Calculated properties

## NaBi2NbO6 (P21/c)
r2SCAN results
number of electrons in occupied 2p states per O atom: 5.0
occupied O 2p band center relative to the valence band maximum: -2.60 eV

## tetragonal Zn2Ag2Mg (P4/mbm, #127)
r2SCAN results
ε_1 at 633 nm: -16
absorptive part ε_2 of the complex permittivity for 633 nm light: 31

## cubic ZnZr3 (Pm-3n, #223)
r2SCAN results
wavelength of the reflectance dip: 530 nm
reflectivity at the dip: 60 %

## orthorhombic VFeMg6O8 (Cmmm, #65)
r2SCAN+U results
K/μ: 1.66
longitudinal wave velocity: 8.64 km s⁻¹
transverse sound velocity: 5.00 km s⁻¹
average speed of sound: 5.55 km s⁻¹
Debye temperature (Θ_D): 778 K
κ_min: 2.3 W m-1 K-1

## monoclinic C8H16N2O2S2 (P21/c, #14)
HSE06 results
calculated bandgap: 2.94 eV

## NiTeO3 (Pnma)
HSE06 results
calculated bandgap: 3.81 eV

## trigonal GaNaSbH (P3m1, #156)
r2SCAN results
volume: 21.6 Å^3/atom

## hexagonal Pb3NiZr5 (P63/mcm, #193)
r2SCAN results
ε_1 at 633 nm: 7.3
absorptive part ε_2 of the complex permittivity for 633 nm light: 17